With HISS, we obtain for the (11-20) trigonal Ca2SnTe3 surface (P-3m1, no. 164) (8.9 Å slab) (remark: doubtful: it includes the strain energy of another functional's geometry) a surface energy per unit area of 0.46 J/m².
With optPBE-vdW, we obtain for the (11-20) rhombohedral BaAuZnIn surface (R3m, no. 160) (11.4 Å slab) an E_vac − EF of 3.29 eV.
With r2SCAN meta-GGA, we obtain for a neutral Ca-on-La antisite in Ca2LaAlN (P4/mmm) (30-atom cell) an electronic density of states near the Fermi level (within about 0.4 eV) of 0.694 states/eV per atom.
With HSE06 hybrid DFT, we obtain for the (11-20) surface of Cd2ZnS2Te (P3m1) (4.1 Å film) a conduction band minimum below the vacuum level of 3.23 eV.
With mBEEF, we obtain for the (100) orthorhombic BaPtNiAl5 surface (Imm2, no. 44) (4.1 Å slab) an electronic density of states near the Fermi level (within about 0.2 eV) of 0.499 states/eV per atom.
With WC, we obtain for As_{N} (next to 4 Ga) in orthorhombic ordered Ga0.8Al0.2N (Imm2, no. 44) (1 of 25 replaced) (remark: doubtful: it includes the strain energy of another functional's geometry) a ΔE_sub of 2.77 eV.
Calculations on orthorhombic Ba2SrAg (Pnma, no. 62) with MACE-MPA-0 (machine-learned potential) yield a bulk modulus B of 13 GPa.
Calculations on the (110) tetragonal TaPd surface (P4/mmm, no. 123) (7.9 Å slab) with HSE06 hybrid DFT yield a theoretical energy gap of 0.00 eV.